Simulation summary

When Ba2Fe4Cr2O11 in R3 is calculated with r2SCAN+U, the crystallographic density Dx is 4.82 g/cc and the signed distance to the hull of all other phases (positive above) is 0 meV per atom.
When rhombohedral BaI3Tl in R3c is calculated with HSEsol, the magnetic moment is 0.00 μB/atom.
We ran r2SCAN+DMFT on the frontier bands at 600 K on K2MnO4 in Pnma (bands: r2scan, kelvin: 600) and found that its z component of the instantaneous local moment in frontier-band DMFT is 1 μB.
We ran r2SCAN on cubic Ag8In5Mg3 in Pm-3m (treated as non-magnetic) and found that its calculated VBM–CBM gap is 0.00 eV.
We ran PBE on tetragonal CaCl6Cs2Pd in I4/mmm and found that its calculated VBM–CBM gap is 1.04 eV.
When tetragonal Ho5In3 in I422 is calculated with r2SCAN (remark: 4f moments left out), the magnetic moment is 0.11 μB/atom.
We ran r2SCAN on orthorhombic BFe2Mn4Si2 in Amm2 and found that its crystallographic density Dx is 6.34 g/cc, its signed distance to the hull of all other phases (positive above) is 24 meV per atom, its cohesive energy of the solid is 4.51 eV atom⁻¹ and its D(EF) is 0.44 per eV per atom.
When hexagonal MoN2Ta in P63/mmc is calculated with PBE, the V/N is 10.5 Å3/atom.